{"formula": "kotulskite (palladium monotelluride)", "case": "(0001) plane strained biaxially by +0.75%", "xc": "PET-MAD-S 1.6 (machine-learned potential)", "energy difference ΔE with respect to the unstrained lattice [meV atom⁻¹]": 1.036, "half-trace of the in-plane stress tensor (compression negative) [GPa]": 1.022}
{"formula": "platinum", "case": "uniaxial strain ∥ [110]: -2.4%, transverse dimensions constant", "xc": "GFN1-xTB (tight binding)", "energy difference ΔE with respect to the unstrained lattice [meV atom⁻¹]": 3.685, "uniaxial stress (tension positive) [GPa]": -4.667}
{"formula": "shandite Ni3S2Sn2", "case": "(0001) plane strained biaxially by -0.75%", "xc": "PET-OMat-S (machine-learned potential)", "energy difference ΔE with respect to the unstrained lattice [meV atom⁻¹]": 0.686, "half-trace of the in-plane stress tensor (compression negative) [GPa]": -0.899}
{"formula": "Cu2Al3", "sg": "P-3m1", "case": "-2% biaxial strain in the (0001) plane", "xc": "EAM (force field)", "energy difference ΔE with respect to the unstrained lattice [meV atom⁻¹]": 13.49, "half-trace of the in-plane stress tensor (compression negative) [GPa]": -7.759}
{"formula": "InGaN2", "sg": "R3m", "case": "-0.5% uniaxial strain along [0001]", "xc": "GFN1-xTB (tight binding)", "energy difference ΔE with respect to the unstrained lattice [meV atom⁻¹]": 0.165, "uniaxial stress (tension positive) [GPa]": -0.691}
{"formula": "ordered Mg0.5Zn0.5O", "sg": "P4/mmm, #123", "case": "(110) plane strained biaxially by +1.6%", "xc": "GGA-PBEsol", "energy difference ΔE with respect to the unstrained lattice [meV atom⁻¹]": 4.014, "half-trace of the in-plane stress tensor (compression negative) [GPa]": 4.226}
{"formula": "SiGe", "sg": "P-3m1", "case": "+1% biaxial strain in the (0001) plane", "xc": "r²SCAN", "energy difference ΔE with respect to the unstrained lattice [meV atom⁻¹]": 2.674, "half-trace of the in-plane stress tensor (compression negative) [GPa]": 2.095}
{"formula": "zinc-blende ZnS", "case": "-1.6% [111] uniaxial strain", "xc": "Stillinger-Weber (force field)", "energy difference ΔE with respect to the unstrained lattice [meV atom⁻¹]": 1.082, "uniaxial stress (tension positive) [GPa]": -1.123}
{"formula": "zinc-blende GaAs", "sg": "F-43m", "case": "-1.5% biaxial strain in the (001) plane", "xc": "GFN1-xTB (tight binding)", "energy difference ΔE with respect to the unstrained lattice [meV atom⁻¹]": 2.859, "half-trace of the in-plane stress tensor (compression negative) [GPa]": -1.318}
{"formula": "Si2N2O", "sg": "Cmc21", "case": "+3% uniaxial strain along [010]", "xc": "PET-OMat-S (machine-learned potential)", "energy difference ΔE with respect to the unstrained lattice [meV atom⁻¹]": 7.327, "uniaxial stress (tension positive) [GPa]": 6.548}
{"formula": "ZnAl2O4 spinel", "sg": "Fd-3m", "case": "+2.4% uniaxial strain along [001], other dimensions held", "xc": "PET-OMat-S (machine-learned potential)", "energy difference ΔE with respect to the unstrained lattice [meV atom⁻¹]": 4.799, "uniaxial stress (tension positive) [GPa]": 6.382}
{"formula": "zinc-blende cadmium(II) selenide", "sg": "F-43m, #216", "case": "(001) plane strained biaxially by +0.8%", "xc": "vdW-DF-cx", "energy difference ΔE with respect to the unstrained lattice [meV atom⁻¹]": 0.407, "half-trace of the in-plane stress tensor (compression negative) [GPa]": 0.290}
{"formula": "ordered Sn0.5Si0.5O2", "sg": "I-4, #82", "case": "uniaxial strain ∥ [001]: -3.6%, transverse dimensions constant", "xc": "r²SCAN", "energy difference ΔE with respect to the unstrained lattice [meV atom⁻¹]": 3.204, "uniaxial stress (tension positive) [GPa]": -1.192}
{"formula": "Al3Pt2", "sg": "P-3m1, #164", "case": "(0001) plane strained biaxially by +1.5%", "xc": "GGA-PBEsol", "energy difference ΔE with respect to the unstrained lattice [meV atom⁻¹]": 6.686, "half-trace of the in-plane stress tensor (compression negative) [GPa]": 4.484}
{"formula": "B2 PdCu", "sg": "Pm-3m", "case": "+2.4% biaxial strain in the (001) plane", "xc": "SevenNet-0 (machine-learned potential)", "energy difference ΔE with respect to the unstrained lattice [meV atom⁻¹]": 0.575, "half-trace of the in-plane stress tensor (compression negative) [GPa]": 0.409}
{"formula": "tetragonal PbTiO3", "sg": "P4mm", "case": "-1.6% biaxial strain in the (001) plane", "xc": "GGA-PBEsol", "energy difference ΔE with respect to the unstrained lattice [meV atom⁻¹]": 1.852, "half-trace of the in-plane stress tensor (compression negative) [GPa]": -1.500}
{"formula": "NiP4Si3", "sg": "I-42m, #121", "case": "(001) plane strained biaxially by +2%", "xc": "GGA-PBEsol", "energy difference ΔE with respect to the unstrained lattice [meV atom⁻¹]": 7.062, "half-trace of the in-plane stress tensor (compression negative) [GPa]": 3.226}
{"formula": "zinc(II) oxide", "case": "(0001) plane strained biaxially by +1.2%", "xc": "PET-MAD-S 1.6 (machine-learned potential)", "energy difference ΔE with respect to the unstrained lattice [meV atom⁻¹]": 2.336, "half-trace of the in-plane stress tensor (compression negative) [GPa]": 2.621}
{"formula": "hcp cadmium metal", "sg": "P63/mmc, #194", "case": "-0.8% [0001] uniaxial strain", "xc": "PET-OMat-S (machine-learned potential)", "remark": "doubtful: it relaxed to a cell whose proportions differ from the given one's by over 8%", "energy difference ΔE with respect to the unstrained lattice [meV atom⁻¹]": 0.057, "uniaxial stress (tension positive) [GPa]": -0.118}
{"formula": "diamond-cubic Ge", "sg": "Fd-3m", "case": "+0.75% biaxial strain in the (001) plane", "xc": "GGA-PBE", "energy difference ΔE with respect to the unstrained lattice [meV atom⁻¹]": 0.945, "half-trace of the in-plane stress tensor (compression negative) [GPa]": 0.810}
{"formula": "3C-carborundum", "sg": "F-43m, #216", "case": "+2.4% [110] uniaxial strain", "xc": "EDIP (force field)", "energy difference ΔE with respect to the unstrained lattice [meV atom⁻¹]": 6.757, "uniaxial stress (tension positive) [GPa]": 8.514}
{"formula": "CaZn2Sb2", "sg": "P-3m1", "case": "+2% biaxial strain in the (0001) plane, other dimensions held", "xc": "GGA-PBEsol", "energy difference ΔE with respect to the unstrained lattice [meV atom⁻¹]": 7.552, "half-trace of the in-plane stress tensor (compression negative) [GPa]": 2.359}
{"formula": "Ge2Si", "sg": "I41/amd", "case": "+3% biaxial strain in the (001) plane, other dimensions held", "xc": "LAK", "energy difference ΔE with respect to the unstrained lattice [meV atom⁻¹]": 21.71, "half-trace of the in-plane stress tensor (compression negative) [GPa]": 4.754}
{"formula": "magnesia", "case": "(001) plane strained biaxially by -1.2%", "xc": "PET-OMAD-S (machine-learned potential)", "energy difference ΔE with respect to the unstrained lattice [meV atom⁻¹]": 2.935, "half-trace of the in-plane stress tensor (compression negative) [GPa]": -4.277}
{"formula": "rock-salt CaO", "sg": "Fm-3m", "case": "+3% uniaxial strain along [001], other dimensions held", "xc": "GGA-PBE", "energy difference ΔE with respect to the unstrained lattice [meV atom⁻¹]": 7.041, "uniaxial stress (tension positive) [GPa]": 4.911}
{"formula": "zinc-blende aluminium phosphide", "case": "under biaxial strain of +2.4% in the (001) plane, other dimensions fixed", "xc": "GGA-PBEsol", "energy difference ΔE with respect to the unstrained lattice [meV atom⁻¹]": 13.54, "half-trace of the in-plane stress tensor (compression negative) [GPa]": 4.234}
{"formula": "AlB2N3", "sg": "I-4m2, #119", "case": "under biaxial strain of +1.6% in the (001) plane, other dimensions fixed", "xc": "MACE-MPA-0+D3(BJ) (machine-learned potential)", "energy difference ΔE with respect to the unstrained lattice [meV atom⁻¹]": 7.487, "half-trace of the in-plane stress tensor (compression negative) [GPa]": 10.12}
{"formula": "zinc-blende InP", "sg": "F-43m", "case": "+1% biaxial strain in the (111) plane", "xc": "Vashishta (force field)", "energy difference ΔE with respect to the unstrained lattice [meV atom⁻¹]": 2.038, "half-trace of the in-plane stress tensor (compression negative) [GPa]": 1.275}
{"formula": "aluminium", "case": "(110) plane strained biaxially by -1%", "xc": "r²SCAN", "remark": "doubtful: the k-mesh, or the interpolation on it, may be too coarse", "energy difference ΔE with respect to the unstrained lattice [meV atom⁻¹]": 1.193, "half-trace of the in-plane stress tensor (compression negative) [GPa]": -1.266}
{"formula": "KLiTe", "sg": "P4/nmm", "case": "+2% uniaxial strain along [001]", "xc": "LDA", "energy difference ΔE with respect to the unstrained lattice [meV atom⁻¹]": 0.830, "uniaxial stress (tension positive) [GPa]": 0.504}
{"formula": "rhombohedral KNbO3", "sg": "R3m", "case": "-0.75% biaxial strain in the (0001) plane", "xc": "LAK", "energy difference ΔE with respect to the unstrained lattice [meV atom⁻¹]": 1.640, "half-trace of the in-plane stress tensor (compression negative) [GPa]": -2.124}
{"formula": "zinc-blende CdS", "sg": "F-43m", "case": "+2.25% biaxial strain in the (110) plane, other dimensions held", "xc": "LDA", "energy difference ΔE with respect to the unstrained lattice [meV atom⁻¹]": 10.17, "half-trace of the in-plane stress tensor (compression negative) [GPa]": 3.131}